Calculated properties

With r²SCAN, we obtain for the (011) face of Zn2NCl (Pna21, #33) an E_surf of 0.73 J/m2.
With r²SCAN, we obtain for the (20-1) face of Ag4BiIn3(SeO4)8 (C2/m, #12) (remark: may be polar) an E_surf of 0.80 J/m2.
Calculations on the (130) surface of Y2Zn5Si (Cmcm) with r2SCAN+rVV10 yield an E_surf of 1.63 J/m2.
Calculations on the (100) face of Cu2SnSe2S (Cmc21, #36) with r²SCAN yield an E_surf of 0.21 J/m2.
With r²SCAN, we obtain for the (211) face of antiperovskite Ti3InN an E_surf of 2.03 J/m2.
Calculations on the (110) face of ZnAl2GeN4 (Pmn21, #31) with r2SCAN+rVV10 yield an E_surf of 2.25 J/m2.
Calculations on the (22-1) face of In5As3Se3 (Cm, #8) with r²SCAN yield an E_surf of 0.56 J/m2.
Calculations on the (001) face of Ba3SrRu2O9 (C2/c, #15) with r2SCAN+rVV10 (remark: perhaps lowered by a distortion) yield an E_surf of 1.03 J/m2.
Calculations on the (111) face of CdV2O6 (cadmium metavanadate) (C2/m, #12) with r²SCAN yield an E_surf of 0.52 J/m2.
Calculations on the (2-1-13) face of CuFeO3 (R-3, #148) with r2SCAN+U (remark: perhaps lowered by a distortion) yield an E_surf of 1.53 J/m2.
Calculations on the (310) surface of InS (I4/mmm) with r²SCAN yield an E_surf of 0.37 J/m2.
Calculations on the (100) face of Zr3NbO (Pm-3m, #221) with r²SCAN yield an E_surf of 1.73 J/m2.
Calculations on the (100) face of beta-NaFeO2-type lithium gallium disulfide with r²SCAN yield an E_surf of 0.56 J/m2.
With r²SCAN, we obtain for the (101) face of Na2BaSi4 (Ima2, #46) an E_surf of 0.44 J/m2.
Calculations on the (100) face of SrCuGe3 (I4mm, #107) with r²SCAN yield an E_surf of 0.69 J/m2.
Calculations on the (11-1) face of LuBiO4 (P2/c, #13) (alternative termination) with r²SCAN yield an E_surf of 0.96 J/m2.
With r2SCAN+rVV10, we obtain for the (10-10) face of NiAs-type cobalt monoantimonide an E_surf of 1.53 J/m2.
With r²SCAN, we obtain for the (20-21) face of LaRhIn (P-62m, #189) an E_surf of 1.01 J/m2.
Calculations on the (11-21) face of Au2Ga2Sb (P-3m1, #164) with r²SCAN (remark: perhaps lowered by a distortion) yield an E_surf of 0.34 J/m2.
With r²SCAN, we obtain for the (310) face of Nb4GaB (P4/mcc, #124) an E_surf of 2.70 J/m2.
With r²SCAN, we obtain for the (112) face of NbReSi (Pnma, #62) an E_surf of 2.16 J/m2.
Calculations on the (110) face of RbLaS4 (P4/nbm, #125) with r2SCAN+rVV10 yield an E_surf of 0.45 J/m2.
With r2SCAN+rVV10, we obtain for the (111) face of famatinite-type Cu3AsSe4 an E_surf of 0.48 J/m2.
Calculations on the (021) face of m-lanthanum orthovanadate with r²SCAN yield an E_surf of 0.66 J/m2.